Calculated properties

Q: What does B3LYP give for ScNaSe₂ in R3m?
A: The calculated lowest direct band-gap energy E_dir is 3.280 eV.